DFT results

The recoil ejection of OH from the surface of α-cristobalite SiO$_2$(101) with 4.9 F per nm², after adding 0.6 HF per nm² (kick along the outward normal to the group OH as a whole, which has 1 O-Si bond to the surface and whose O lies 0.61 Å below the highest atom, 1.63 nm² cell at 0 K, one trajectory after a recoil of 8.219 eV) was studied in r2SCAN molecular dynamics, where its pull-back force on OH at 95.81 fs equals 0.05 eV/Å and its pull-back force on OH at 122.81 fs equals -0.01 eV/Å.